Q: What does transition-state theory on optB88-vdW//r2SCAN+rVV10 give for the reaction Si-H* + HfCp(NMe2)3 → Si-NMe2* + HfH(C5H5)(NMe2)2 (HfCp(NMe2)3 = (cyclopentadienyl)tris(dimethylamido)hafnium) on low-cristobalite SiO₂(101) carrying 4.9 Si-H moieties per nm² (1.63 nm² cell, gas at 10 Pa) (remark: r2SCAN+rVV10 missed its lab check on sticking probabilities)?
A: The Arrhenius activation energy of the reaction from the adsorbed state (250 °C) is 0.85 eV, the log10 of the rate constant of the reaction from the adsorbed state in s⁻¹ (250 °C) is 2.4, the log10 of the reverse rate constant in s⁻¹ (250 °C) is 11.1 and the log10 of the reaction probability per collision (250 °C) is -9.5.

Task: estimate the transition-state theory on rev-vdW-DF2//r2SCAN+rVV10 result for the reaction Hf(NMe2)4 → Hf(NMe2)3* + NMe2* (Hf(NMe2)4 = tetrakis(dimethylamido)hafnium) at a full inhibitor layer of aniline (bound by aniline → C6H6N* + H*; 1.7 per nm²), less one molecule per cell, on bare a-HfO₂ (1.19 nm² cell, gas at 10 Pa) (remark: not checked against measurements; from a constrained structure, not a true saddle; one patch of a glass that a learned potential made; the constraint may raise the top; the reference layer relaxed to a lower form; with estimated vibrations).
Answer: Arrhenius activation energy of the reaction from the adsorbed state (250 °C) 0.90 eV, log10 of the rate constant of the reaction from the adsorbed state in s⁻¹ (250 °C) 4.4 and log10 of the reaction probability per collision (250 °C) 0.0

Task: estimate the transition-state theory on optB88-vdW//r2SCAN+rVV10 result for the reaction [C6H6N]* + TiI4 → I* + [C6H6N]TiI3* at a full inhibitor layer of aniline (bound by aniline → C6H6N* + ½ H2; 4.5 per nm²) on bare TiN(100) (1.78 nm² cell, gas at 10 Pa) (remark: not checked against measurements; a higher saddle may lie on the way; from a constrained structure, not a true saddle; with estimated vibrations).
Answer: Arrhenius activation energy of the reaction from the adsorbed state (400 °C) 2.29 eV, log10 of the rate constant of the reaction from the adsorbed state in s⁻¹ (400 °C) -4.9 and log10 of the forward rate per site in s⁻¹, ignoring the reverse reaction (400 °C) -14.6

Q: What does transition-state theory on optB88-vdW//r2SCAN+rVV10 give for the reaction Mo(NMe2)4 → C8H23MoN4* + H* (by C-H scission; Mo(NMe2)4 = tetrakis(dimethylamido)molybdenum) at a full inhibitor layer of butanethiol (bound by BuSH → C4H9S* + ½ H2; 6.1 per nm²), less one molecule per cell, on clean W(110) surface (1.48 nm² cell, gas at 10 Pa) (remark: not checked against measurements; from a constrained structure, not a true saddle; the reference layer relaxed to a lower form; with estimated vibrations)?
A: The Arrhenius activation energy of the reaction from the adsorbed state (250 °C) is 4.34 eV, the log10 of the rate constant of the reaction from the adsorbed state in s⁻¹ (250 °C) is -33.2 and the log10 of the reaction probability per collision (250 °C) is -45.3.

Q: What does transition-state theory on rev-vdW-DF2//r2SCAN+rVV10 give for the reaction Ru(tmm)(CO)3 → Ru(tmm)(CO)2* + CO* (Ru(tmm)(CO)3 = tricarbonyl(trimethylenemethane)ruthenium) at a full inhibitor layer of CF3C2H4SH (bound by CF3C2H4SH → C3H4SF3* + ½ H2; 5.7 per nm²) on clean Ru(0001) surface (1.57 nm² cell, gas at 10 Pa) (remark: not checked against measurements; from a constrained structure, not a true saddle; the inhibitors move aside, over an unknown barrier; with estimated vibrations)?
A: The Arrhenius activation energy of the reaction from the adsorbed state (250 °C) is 6.04 eV, the log10 of the rate constant of the reaction from the adsorbed state in s⁻¹ (250 °C) is -45.7 and the log10 of the reaction probability per collision (250 °C) is -62.2.